Computed values

Q: What does DFT-HSE06 give for fluorine at the oxygen position neighboring aluminum at the hafnium position in o-HfO2 (space group Pca2_1, orthorhombic) (charge +1, spin 1/2, on the O site with 3 Hf at a mean 2.10 Å, about C1 symmetry, nucleus: O with 1 Al at 1.98 Å, 2 Hf at 2.08 to 2.25 Å and 1 O at 2.26 Å, 2.26 Å from the atom with the most spin) (remark: a lower, rearranged state exists; the electron may be partly the host's own)?
A: The p-projected spin magnetization within the atom's PAW sphere is 0.245 electrons.

Task: estimate the DFT-HSE06 result for the oxygen vacancy neighboring strontium at the zirconium position in monoclinic ZrO2 (space group P2_1/c, monoclinic) (charge +1, spin 1/2, on the O site with 3 Zr at a mean 2.09 Å, about C1 symmetry, nucleus: O with 3 Zr at 2.10 to 2.19 Å, 1 O at 2.24 Å and 1 Sr at 2.40 Å, 2.24 Å from the atom with the most spin) (remark: this charge is never the stable one).
Answer: p-projected spin magnetization within the atom's PAW sphere 0.173 electrons

Q: What does DFT-HSE06 give for lithium at the aluminum position neighboring gallium at the aluminum position in wurtzite AlN (space group P6_3mc, hexagonal) (charge 0, spin 1, about Cs symmetry, nucleus: N with 3 Al at 1.89 to 1.92 Å and 1 Li at 2.21 Å, with the most spin)?
A: The p-projected spin magnetization within the atom's PAW sphere is 0.492 electrons.

Q: What does DFT-HSE06 give for lead at the silicon position in beta-Si3N4 (space group P6_3/m, hexagonal) (charge -1, spin 1/2, about Cs symmetry, nucleus: N with 2 Si at 1.65 to 1.66 Å and 1 Pb at 2.15 Å, 2.15 Å from the atom with the most spin, mean of 2 alike) (remark: this charge is never the stable one)?
A: The p-projected spin magnetization within the atom's PAW sphere is 0.124 electrons.

Q: What does DFT-HSE06 give for fluorine at the oxygen position neighboring boron at the magnesium position in cubic MgO (space group Fm-3m, cubic) (charge +1, spin 1/2, about Cs symmetry, nucleus: O with 5 Mg at 1.97 to 2.06 Å, 2.77 Å from the atom with the most spin, mean of 2 alike)?
A: The p-projected spin magnetization within the atom's PAW sphere is 0.022 electrons.

Task: estimate the DFT-HSE06 result for Hf on Y's site next to a vacancy of Y in cubic Y2O3 (space group Ia-3) (charge -1, spin 1/2, on the Y site with 6 O at a mean 2.28 Å and the Y site with 6 O at a mean 2.28 Å, about C1 symmetry, nucleus: O with 3 Y at 2.14 to 2.21 Å, 3.18 Å from the atom with the most spin) (remark: this charge is never the stable one).
Answer: p-projected spin magnetization within the atom's PAW sphere 0.021 electrons

Q: What does DFT-HSE06 give for Ga on Hf's site next to a vacancy of O in HfZrO4 (space group Pc) (polar orthorhombic phase, Hf and Zr in alternate (001) planes, charge 0, spin 1/2, on the O site with 2 Hf and 1 Zr at a mean 2.11 Å, about C1 symmetry, nucleus: O with 1 Ga at 1.99 Å and 2 Zr at 2.01 to 2.13 Å, 1.99 Å from the atom with the most spin) (remark: this charge is never the stable one)?
A: The p-projected spin magnetization within the atom's PAW sphere is 0.029 electrons.

Task: estimate the DFT-HSE06 result for silicon at the aluminum position neighboring silicon at the aluminum position in theta-Al2O3 (charge +1, spin 1/2, on the Al site with 4 O at a mean 1.77 Å and the Al site with 4 O at a mean 1.77 Å, about Cs symmetry, nucleus: O with 1 Si at 1.71 Å and 3 Al at 2.00 to 2.06 Å, 1.71 Å from the atom with the most spin, mean of 2 alike) (remark: this charge is never the stable one).
Answer: p-projected spin magnetization within the atom's PAW sphere 0.031 electrons

Q: What does DFT-HSE06 give for the boron vacancy neighboring beryllium at the boron position in h-BN (space group P6_3/mmc, hexagonal) (at the measured lattice, charge -1, spin 1/2, about C1 symmetry, nucleus: N with 3 B at 1.43 to 1.45 Å, 2.36 Å from the atom with the most spin)?
A: The p-projected spin magnetization within the atom's PAW sphere is 0.032 electrons.

Task: estimate the DFT-HSE06 result for iridium at the titanium position in rutile (TiO2) (charge +2, spin 3/2, about D2h symmetry, nucleus: O with 1 Ir at 1.90 Å and 2 Ti at 2.06 Å, 1.9 Å from the atom with the most spin, mean of 4 alike).
Answer: p-projected spin magnetization within the atom's PAW sphere 0.210 electrons

Task: estimate the DFT-HSE06 result for Re on Ga's site in InGaZnO4 (space group P2/m) (Ga and Zn ordered in rows, charge +1, spin 3/2, about C1 symmetry, nucleus: O with 1 Re at 1.93 Å and 2 Zn at 1.98 to 2.07 Å, 1.93 Å from the atom with the most spin).
Answer: p-projected spin magnetization within the atom's PAW sphere 0.080 electrons

Q: What does DFT-HSE06 give for Ga on Si's site next to interstitial Li in alpha-quartz SiO2 (space group P3221) (charge -1, spin 1/2, about C1 symmetry, nucleus: O with 1 Si at 1.58 Å, 1 Li at 1.82 Å and 1 Ga at 2.01 Å, 2.01 Å from the atom with the most spin) (remark: this charge is never the stable one)?
A: The p-projected spin magnetization within the atom's PAW sphere is 0.005 electrons.

Task: estimate the DFT-HSE06 result for As on N's site next to P on N's site in wurtzite GaN (space group P63mc) (charge +1, spin 1/2, about C1 symmetry, nucleus: N with 4 Ga at 1.92 to 1.97 Å, 3.32 Å from the atom with the most spin).
Answer: p-projected spin magnetization within the atom's PAW sphere 0.044 electrons

Task: estimate the DFT-HSE06 result for the oxygen vacancy neighboring lithium at the gallium position in β-Ga2O3 (charge +1, spin 1/2, on the Ga site with 4 O at a mean 1.84 Å and the O site with 3 Ga at a mean 1.91 Å, about C1 symmetry, nucleus: O with 3 Ga at 1.86 to 2.01 Å, 2.53 Å from the atom with the most spin).
Answer: p-projected spin magnetization within the atom's PAW sphere 0.116 electrons

Task: estimate the DFT-HSE06 result for the oxygen vacancy neighboring lanthanum at the hafnium position in hafnon (HfSiO4) (charge +2, spin 1/2, about C1 symmetry, nucleus: O with 1 Si at 1.65 Å and 2 Hf at 2.16 to 2.28 Å, 2.28 Å from the atom with the most spin) (remark: the defect's images may have set the spin's place).
Answer: p-projected spin magnetization within the atom's PAW sphere 0.262 electrons